Simulation summary

Q: What does BEEF-vdW against the same structure give for beryllium aluminium oxide (P6$_3$mc, no. 186) (compare: structure)?
A: The BEEF-vdW excess energy over the more stable structure reported for the trial is 30 meV per atom.

Task: estimate the BEEF-vdW against the same structure result for NaAlSi$_3$O$_8$ (P$\bar{4}$, no. 81) (compare: structure).
Answer: BEEF-vdW excess energy over the more stable structure reported for the trial 31 meV per atom